Simulation summary

crystal & symmetry & case & theory & E$_{CBM}$ − E$_{CBM}$(InP) at the HSE06 level [eV] & HSE06 VBO for holes coming from InP [eV] & minimum band offset relative to InP (HSE06) [eV] \\
\hline
Cr$_{2}$AlTlO$_{8}$ & #12 & (001) surface plane & band alignment (HSE06, as a correction to r2SCAN) & 0.40 & 1.76 & 0.40 \\